HSE06 predicts that oxygen-site carbon adjacent to hafnium-site lanthanum in monoclinic hafnium oxide (space group P21/c, No. 14) (charge -2, spin 1/2, on the O site with 4 Hf at a mean 2.20 Å, about C1 symmetry, nucleus: O with 3 Hf at 2.04 to 2.17 Å, 2.85 Å from the atom with the most spin) has an isotropic ¹⁷O HFCC of -12.2 MHz, an electron–nuclear dipolar coupling constant T for ¹⁷O (A∥ = A_iso + 2T) of -4.68 MHz, an eQV_zz/h at the ¹⁷O nucleus of -0.84 MHz, an asymmetry of the EFG tensor of 0.65, a N↑ − N↓ in the atom's Voronoi cell of 0.032 electrons and a s-projected spin magnetization within the atom's PAW sphere of 0.002 electrons.
DD-PBE0 on HSE06 geometries gives the oxygen vacancy adjacent to hydrogen at an interstitial site in zircon (ZrSiO4) (charge -2, spin 1/2, about C1 symmetry, nucleus: O with 1 Si at 1.62 Å and 2 Zr at 2.10 to 2.29 Å, 2.29 Å from the atom with the most spin) an isotropic ¹⁷O HFCC of -3.97 MHz, an electron–nuclear dipolar coupling constant T for ¹⁷O (A∥ = A_iso + 2T) of -3.37 MHz, an eQV_zz/h at the ¹⁷O nucleus of -3.22 MHz and a N↑ − N↓ in the atom's Voronoi cell of 0.034 electrons.
DD-PBE0 on HSE06 geometries predicts that oxygen-site fluorine adjacent to aluminum-site hafnium in alpha-alumina (space group R-3c, No. 167) (charge +1, spin 1/2, about C1 symmetry, nucleus: O with 3 Al at 1.81 to 1.96 Å and 1 Hf at 2.12 Å, 2.12 Å from the atom with the most spin) has an isotropic ¹⁷O HFCC of -23.4 MHz, an electron–nuclear dipolar coupling constant T for ¹⁷O (A∥ = A_iso + 2T) of -8.04 MHz, an eQV_zz/h at the ¹⁷O nucleus of 2.39 MHz and a N↑ − N↓ in the atom's Voronoi cell of 0.071 electrons.
HSE06 predicts that oxygen-site chlorine adjacent to oxygen-site nitrogen in monoclinic zirconia (charge +1, spin 1/2, on the O site with 3 Zr at a mean 2.09 Å and the O site with 3 Zr at a mean 2.09 Å, about C1 symmetry, nucleus: O with 4 Zr at 2.19 to 2.31 Å, 2.89 Å from the atom with the most spin) (remark: this charge is never the stable one) has an isotropic ¹⁷O HFCC of -6.77 MHz, an electron–nuclear dipolar coupling constant T for ¹⁷O (A∥ = A_iso + 2T) of -2.85 MHz, an eQV_zz/h at the ¹⁷O nucleus of 0.80 MHz, an asymmetry of the EFG tensor of 0.85, a N↑ − N↓ in the atom's Voronoi cell of 0.017 electrons and a s-projected spin magnetization within the atom's PAW sphere of 0.001 electrons.
r2SCAN on HSE06 geometries gives Ti on Y's site in cubic Y2O3 (space group Ia-3) (charge +2, spin 1/2, on the Y site with 6 O at a mean 2.28 Å, about C1 symmetry, nucleus: O with 1 Ti at 1.94 Å and 3 Y at 2.41 to 2.51 Å, 2.98 Å from the atom with the most spin) (remark: in a test radical the isotropic part was over 25% off the all-electron value) an isotropic ¹⁷O HFCC of -6.08 MHz and an electron–nuclear dipolar coupling constant T for ¹⁷O (A∥ = A_iso + 2T) of -6.31 MHz.
PBEsol on HSE06 geometries gives titanium-site platinum in antiferrodistortive strontium titanate (charge -1, spin 1/2, about C1 symmetry, nucleus: O with 1 Ti at 1.92 Å, 1 Pt at 2.00 Å and 4 Sr at 2.62 to 2.90 Å, 2.0 Å from the atom with the most spin) (remark: some of the distortion may be the host's own) an isotropic ¹⁷O HFCC of -11.0 MHz, an electron–nuclear dipolar coupling constant T for ¹⁷O (A∥ = A_iso + 2T) of -1.80 MHz, an eQV_zz/h at the ¹⁷O nucleus of -5.93 MHz and a N↑ − N↓ in the atom's Voronoi cell of 0.011 electrons.
DD-PBE0 on HSE06 geometries predicts that zinc-site silver adjacent to oxygen-site nitrogen in ZnO (zinc oxide) (charge +2, spin 1, about Cs symmetry, nucleus: O with 4 Zn at 1.91 to 2.06 Å, 4.68 Å from the atom with the most spin) has an isotropic ¹⁷O HFCC of 2.40 MHz, an electron–nuclear dipolar coupling constant T for ¹⁷O (A∥ = A_iso + 2T) of 0.73 MHz and a N↑ − N↓ in the atom's Voronoi cell of -0.008 electrons.
HSE06 gives titanium-site vanadium in anatase (titanium dioxide) (charge 0, spin 1/2, about Cs symmetry, nucleus: O with 2 Ti at 1.91 to 1.96 Å and 1 V at 2.00 Å, 2.0 Å from the atom with the most spin) an isotropic ¹⁷O HFCC of 3.39 MHz, an electron–nuclear dipolar coupling constant T for ¹⁷O (A∥ = A_iso + 2T) of -1.05 MHz, an eQV_zz/h at the ¹⁷O nucleus of -1.94 MHz, an asymmetry of the EFG tensor of 0.52, a N↑ − N↓ in the atom's Voronoi cell of -0.001 electrons and a s-projected spin magnetization within the atom's PAW sphere of -0.001 electrons.
r2SCAN on HSE06 geometries gives gallium-site silicon adjacent to gallium-site titanium in beta-gallium oxide (charge +1, spin 1/2, on the Ga site with 4 O at a mean 1.84 Å and the Ga site with 6 O at a mean 2.00 Å, about Cs symmetry, nucleus: O with 2 Ga at 1.82 to 1.93 Å and 1 Ti at 2.00 Å, 2.0 Å from the atom with the most spin, mean of 2 alike) (remark: in a test radical the isotropic part was over 25% off the all-electron value) an isotropic ¹⁷O HFCC of 2.36 MHz and an electron–nuclear dipolar coupling constant T for ¹⁷O (A∥ = A_iso + 2T) of -2.02 MHz.
PBEsol on HSE06 geometries predicts that silicon-site boron adjacent to hafnium-site titanium in tetragonal HfSiO4 (hafnium silicate) (space group I41/amd, No. 141) (charge 0, spin 1/2, about Cs symmetry, nucleus: O with 1 Si at 1.62 Å, 1 Hf at 2.09 Å and 1 Ti at 2.26 Å, 2.67 Å from the atom with the most spin, mean of 2 alike) (remark: a lower, rearranged state exists) has an isotropic ¹⁷O HFCC of -3.73 MHz, an electron–nuclear dipolar coupling constant T for ¹⁷O (A∥ = A_iso + 2T) of -6.29 MHz, an eQV_zz/h at the ¹⁷O nucleus of 2.65 MHz and a N↑ − N↓ in the atom's Voronoi cell of 0.037 electrons.
PBEsol on HSE06 geometries predicts that hafnium-site aluminum adjacent to hafnium-site yttrium in HfZrO4 (HZO) (space group Pc, No. 7) (polar orthorhombic phase, Hf and Zr in alternate (001) planes, charge -1, spin 1/2, about C1 symmetry, nucleus: O with 1 Al at 1.99 Å, 1 Hf at 2.06 Å, 1 Zr at 2.21 Å and 1 O at 2.29 Å, 2.29 Å from the atom with the most spin) (remark: this charge is never the stable one) has an isotropic ¹⁷O HFCC of -36.9 MHz, an electron–nuclear dipolar coupling constant T for ¹⁷O (A∥ = A_iso + 2T) of -46.0 MHz, an eQV_zz/h at the ¹⁷O nucleus of -3.77 MHz and a N↑ − N↓ in the atom's Voronoi cell of 0.295 electrons.
r2SCAN on HSE06 geometries gives tin-site iridium in rutile tin dioxide (space group P42/mnm, No. 136) (charge +2, spin 1/2, about D2h symmetry, nucleus: O with 1 Ir at 1.95 Å and 2 Sn at 2.11 to 2.16 Å, 1.95 Å from the atom with the most spin, mean of 4 alike) (remark: in a test radical the isotropic part was over 25% off the all-electron value) an isotropic ¹⁷O HFCC of -12.4 MHz and an electron–nuclear dipolar coupling constant T for ¹⁷O (A∥ = A_iso + 2T) of -15.5 MHz.
r2SCAN on HSE06 geometries gives silicon-site aluminum adjacent to sodium at an interstitial site in low quartz (silica) (charge +1, spin 1/2, about C1 symmetry, nucleus: O with 2 Si at 1.60 to 1.63 Å, 2.57 Å from the atom with the most spin) (remark: HSE06, which gave the structure, may spread the hole too far; in a test radical the isotropic part was over 25% off the all-electron value) an isotropic ¹⁷O HFCC of -13.6 MHz and an electron–nuclear dipolar coupling constant T for ¹⁷O (A∥ = A_iso + 2T) of -13.5 MHz.
DD-PBE0 on HSE06 geometries predicts that Sc on Mg's site next to a vacancy of O in MgO (space group Fm-3m) (charge 0, spin 1/2, about C2v symmetry, nucleus: O with 5 Mg at 2.07 to 2.11 Å and 1 Sc at 2.25 Å, 2.25 Å from the atom with the most spin) has an isotropic ¹⁷O HFCC of 0.44 MHz, an electron–nuclear dipolar coupling constant T for ¹⁷O (A∥ = A_iso + 2T) of -1.82 MHz, an eQV_zz/h at the ¹⁷O nucleus of -0.34 MHz and a N↑ − N↓ in the atom's Voronoi cell of 0.019 electrons.
PBEsol on HSE06 geometries gives lanthanum-site nickel in A-lanthanum oxide (charge -2, spin 1/2, about C1 symmetry, nucleus: O with 1 Ni at 1.94 Å and 3 La at 2.37 to 2.43 Å, 1.94 Å from the atom with the most spin, mean of 2 alike) an isotropic ¹⁷O HFCC of -4.01 MHz, an electron–nuclear dipolar coupling constant T for ¹⁷O (A∥ = A_iso + 2T) of -4.73 MHz, an eQV_zz/h at the ¹⁷O nucleus of -2.93 MHz and a N↑ − N↓ in the atom's Voronoi cell of 0.024 electrons.